- Si(111), with one H on each top Si atom, etch step (*Si)GeI3 + HCl(g) → *SiH + GeI3Cl(g) (HCl breaking the last Ge-Si back bond), 1.15 nm² cell: transition-state theory on RPBE//r²SCAN+rVV10 (remark: r2SCAN+rVV10 missed its lab check on barriers; a lower path may exist) log10 of the reaction rate per free site (s⁻¹) from the gas at 1 Torr and 25 °C -36.7, log10 of the reaction rate per free site (s⁻¹) from the gas at 1 Torr and 250 °C -19.7, log10 of the reaction rate per free site (s⁻¹) from the gas at 1 Torr and 600 °C -10.4
- reaction Ru(Me-amd)* → Ru(CH3NC(CH2)NCH3)* + H* on Ru(10-11), Me-amd: N,N'-dimethylacetamidinate: harmonic transition-state theory on rev-vdW-DF2 (remark: this method missed its lab check on barriers) log10 kf(200 °C) in s⁻¹ 10.3, log10 kf(300 °C) in s⁻¹ 10.8, log10 kf(400 °C) in s⁻¹ 11.1, log10 of the reverse rate constant in s⁻¹ at 300 °C, per site at unit coverages 6.7
- amorphous HfO₂ with 6.7 OH/nm², reaction [C6H5S]* + HfCl4 → Cl* + [C6H5S]HfCl3 at a full inhibitor layer of benzenethiol (bound by PhSH + OH* → C6H5S* + H2O; 4.2 per nm²), A = 1.19 nm² per cell: HSE06-D3(BJ)//r²SCAN+rVV10 (remark: not checked against measurements; in the adsorbed product the ligand only bridges to the surface; one patch of a glass that a learned potential made; other bonds change too) reaction energy before product desorption, relative to the separated reactants -0.82 eV
- CoH(PF₂)(PF₃)* → CoH(PF₃)* + PF₂* on Al/Co-terminated CoAl(110): r²SCAN+rVV10//rev-vdW-DF2 (remark: the same calculation in rev-vdW-DF2 missed its lab check; the energy of spin polarization is rev-vdW-DF2's; may be too high, as its change with spin is borrowed; the slab's lower magnetic state isn't used) transition-state energy relative to the adsorbed reactant 0.93 eV
- amorphous In-Ga-Zn-O (In:Ga:Zn = 2:1:2), O atom (bonded to 2 In, 1 Ga and 1 Zn; 3.92 Å from the defect) at an O vacancy (charge 0; the missing O was bonded to 3 In and 1 Ga; nearest metals Ga at 1.8 Å, In at 2.0 Å, In at 2.4 Å, In at 2.5 Å and Ga at 3.5 Å): DFT (r2SCAN) (remark: such values missed their lab check; a learned potential made the glass; the sign means little, as η is near 1) C_Q (e²qQ/h) of ¹⁷O 0.95 MHz, ηQ 0.99
- RuF(CO)₂⁻ formation through loss of neutral CO in DEA to gaseous RuF(CO)₃: B2GP-PLYP-D3(BJ)//ωB97X-D3(BJ) (remark: not checked against measurements) reaction threshold energy from thermochemistry at 0 K -1.90 eV
- reaction SiCl2SiCl3* → SiCl3* + SiCl2* on Si-terminated tetragonal MoSi2(112) precovered with 3.2 CH per nm², in-plane cell area 1.24 nm²: optB88-vdW//rev-vdW-DF2 (remark: the same calculation in rev-vdW-DF2 missed its lab check on clean surfaces' barriers; the barrier may be too high, as the path starts above the reactants' lowest state; the surface itself rearranges; the clean surface's value is doubtful) coverage-induced shift of the transition-state energy from its clean-surface value, both relative to the gas phase 0.03 eV
- (0001) surface of β-Si₃N₄ with NH₂ and NH coverages of 6.0 and 6.0 nm⁻², O atom (in a molecule with no bond to the surface; bonded to H and C; donating an H bond to N) of intact adsorbed HCOOH, surface coverage 0.67 nm⁻²: r²SCAN ΔSCF on r²SCAN+rVV10 geometries (remark: its lab check passed, but had no case like this) BE(O 1s) relative to E_vac of the surface prior to adsorption (single-line experimental calibration) 537.09 eV